Computed values

Formula, Symmetry, Theory, Result, expt.
tetragonal pentavanadium trisilicide (V5Si3), I4/mcm, HSE06+D3, V spin moment 0.00 μB, -
rock-salt RbCl, Fm-3m, PBE+D3, a 6.588 Å, a = 6.54 Å
chalcopyrite silver gallium sulfide, -, PBE0, bulk elastic modulus 66 GPa, bulk modulus = 66.8 GPa
chalcopyrite CdSnP2, I-42d, RPBE, mean atomic volume 27 A^3/atom, -